DFT results

[r²SCAN ΔSCF on r²SCAN+rVV10 geometries] clean monoclinic ZrO2(-111) slab, C atom (in C2H3O2; bonded to 2 O and C) of reacted acetic acid (split into C2H3O2 (on Zr) and H (on O)), coverage = 0.75/nm2 (remark: its lab check passed, but had no case like this; other products may be lower; less sure, as electrons probably drifted into a level that the hole pulls down): C 1s binding energy (referenced to the vacuum level of the adsorbate-free surface, calibrated to one measured line) = 293.91 eV
[RPBE ΔSCF on r²SCAN+rVV10 geometries] clean Mo(110), C atom (bonded to 3 H and C) of intact adsorbed BuNH2, coverage = 0.89/nm2 (remark: its lab check passed, but had no case like this; the hole is probably overscreened in this small cell): C 1s binding energy (referenced to the Fermi level, calibrated to one measured line) = 284.97 eV
[r²SCAN ΔSCF on r²SCAN+rVV10 geometries] (101) surface of α-cristobalite SiO2 with a single-silanol density of 4.9 nm⁻², C atom (in C8H23HfN4; bonded to 3 H and N; C-N 1.47 Å; one of 2 alike) of the adsorbed product of the step O-Hf(NEtMe)3* + Me2NNH2 → O-Hf(NEtMe)2(NHNMe2)* + HNEtMe (earlier: Hf(NEtMe)4 binds at O-H and loses NEtMe as HNEtMe), coverage = 0.61/nm2 (remark: its lab check passed, but had no case like this; the product may have lower forms): C 1s binding energy (referenced to the vacuum level of the adsorbate-free surface, calibrated to one measured line) = 291.21 eV
[PBEsol ΔSCF on r²SCAN+rVV10 geometries] hydroxylated monoclinic HfO2(-111) surface (2.3 terminal OH/nm², 2.3 bridging OH/nm²), C atom (bonded to H and 2 C) of intact adsorbed hexafluoroacetylacetone (enol), coverage = 0.76/nm2 (remark: its lab check passed, but had no case like this; at best metastable, as a reacted form is lower; a bond of the surface opens): C 1s binding energy (referenced to the vacuum level of the adsorbate-free surface, calibrated to one measured line) = 289.68 eV
[r²SCAN ΔSCF on r²SCAN+rVV10 geometries] Cl-terminated Si(100)-(2×1) (one Cl per dimer atom), C atom (in C11H13Hf; bonded to 3 H and Hf) of reacted HfCp2Me2 (split into C11H13ClHf (with Cl from the slab, with no bond to the surface) and CH3 (on Si)), coverage = 0.85/nm2 (remark: its lab check passed, but had no case like this; other products may be lower): C 1s binding energy (referenced to the vacuum level of the adsorbate-free surface, calibrated to one measured line) = 288.08 eV
[PBEsol ΔSCF on r²SCAN+rVV10 geometries] bare Ru(0001), C atom (in C6H14N; bonded to 3 H and C; one of 4 alike) of the adsorbed product of the step SiH3(NiPr2) → SiH3* + NiPr2*, coverage 0.99 per nm² (remark: its lab check passed, but had no case like this; the product may have lower forms; a charge-transfer final state, so the main line may lie higher): C 1s binding energy (referenced to the Fermi level, calibrated to one measured line) = 284.72 eV
[PBEsol ΔSCF on r²SCAN+rVV10 geometries] clean RuAl(110) slab, C atom (in C11H22HfN3; bonded to 2 C and Hf, and to Al and Ru of the surface) of reacted HfCp(NMe2)3 (split into C11H22HfN3 (on Al and Ru) and H (on Ru)), coverage = 1.00/nm2 (remark: its lab check passed, but had no case like this; other products may be lower): C 1s binding energy (referenced to the Fermi level, calibrated to one measured line) = 283.98 eV
[r²SCAN ΔSCF on r²SCAN+rVV10 geometries] clean α-Al2O3(0001) slab, C atom (bonded to 3 H and Ga; C-Ga 1.99 Å) of intact adsorbed GaMe3, coverage = 0.73/nm2 (remark: its lab check passed, but had no case like this; at best metastable, as a reacted form is lower): C 1s binding energy (referenced to the vacuum level of the adsorbate-free surface, calibrated to one measured line) = 289.62 eV
[PBEsol ΔSCF on r²SCAN+rVV10 geometries] hydroxylated anatase TiO2(001) at a terminal OH coverage of 4.7 nm⁻², C atom (in C6H19N2Si, which has no bond to the surface; bonded to 3 H and N; C-N 1.49 Å; one of 3 alike) of reacted SiMe2(NMe2)2 (turned into C6H19N2Si (with H from the slab, with no bond to the surface)), coverage = 0.78/nm2 (remark: its lab check passed, but had no case like this; the real surface's full reconstruction is left out; other products may be lower): C 1s binding energy (referenced to the vacuum level of the adsorbate-free surface, calibrated to one measured line) = 291.87 eV
[r²SCAN ΔSCF on r²SCAN+rVV10 geometries] clean Ir(111), C atom (bonded to 3 H and O) of intact adsorbed MeOH, coverage = 0.98/nm2: C 1s binding energy (referenced to the Fermi level, calibrated to one measured line) = 286.00 eV
[HSE06 ΔSCF on r²SCAN+rVV10 geometries] β-Si3N4(10-10) with 4.5 NH2 and 4.5 NH per nm², C atom (in C3H9Si; bonded to 3 H and Si; one of 3 alike) of the adsorbed product of the step N-H* + SiMe3(NMe2) → N-SiMe3* + HNMe2, coverage 0.76 per nm² (remark: its lab check passed, but had no case like this; the product may have lower forms): C 1s binding energy (referenced to the vacuum level of the adsorbate-free surface, calibrated to one measured line) = 288.66 eV
[r²SCAN ΔSCF on r²SCAN+rVV10 geometries] pristine am-InGaZnO4 surface, C atom (bonded to 3 H and Ga, and to Zn of the surface) of intact adsorbed GaMe3, coverage = 0.86/nm2 (remark: its lab check passed, but had no case like this; one small patch, and a learned potential made the glass; at best metastable, as a reacted form is lower): C 1s binding energy (referenced to the vacuum level of the adsorbate-free surface, calibrated to one measured line) = 289.58 eV
[PBEsol ΔSCF on r²SCAN+rVV10 geometries] TiN(111) with a complete O monolayer at the would-be N positions and 1/3 ML of H bound to O, C atom (bonded to 3 F and C; one of 2 alike) of intact adsorbed hexafluoroacetylacetone (enol), coverage = 1.08/nm2 (remark: its lab check passed, but had no case like this; an idealized termination; a bond of the surface opens): C 1s binding energy (referenced to the Fermi level, calibrated to one measured line) = 291.62 eV
[HSE06 ΔSCF on r²SCAN+rVV10 geometries] pristine Si0.5Ge0.5(100) with buckled dimers in a p(2×2) arrangement, C atom (in C2H5; bonded to 2 H and C, and to Si of the surface) of reacted AlEt3 (split into C4H10Al (on Ge) and C2H5 (on Si)), coverage = 0.82/nm2 (remark: its lab check passed, but had no case like this; one random arrangement of the alloy; other products may be lower): C 1s binding energy (referenced to the vacuum level of the adsorbate-free surface, calibrated to one measured line) = 288.81 eV
[r²SCAN ΔSCF on r²SCAN+rVV10 geometries] bare Co(0001), C atom (bonded to F and 2 C, and to Co of the surface) of intact adsorbed hexafluorobutadiene, coverage 1.19 per nm² (remark: its lab check passed, but had no case like this): C 1s binding energy (referenced to the Fermi level, calibrated to one measured line) = 286.09 eV
[PBEsol ΔSCF on r²SCAN+rVV10 geometries] bare TiSi2 (001) substrate (C54 phase), C atom (bonded to H, O and 2 C) of intact adsorbed iPrOH, coverage = 0.64/nm2 (remark: its lab check passed, but had no case like this; the thin slab distorts; the surface is metastable, as it has a lower form): C 1s binding energy (referenced to the Fermi level, calibrated to one measured line) = 287.44 eV